DFT results

[r²SCAN molecular dynamics] adsorbate-free monoclinic HfO2(-111), one impact of a neutral 25 eV Br atom, incidence along the surface normal, lateral distance 0.80 Å to the O atom 1.2 Å below the top and 1.59 Å to the Hf atom 1.2 Å below the top, slab temperature 0 K (remark: not checked against measurements; one trajectory, not a mean): relaxed bromine depth below the host's highest atom, negative above it, for the atom that stays = -1.2 Å, number of the slab's bonds left broken between the atoms that remain, after relaxing = 0.00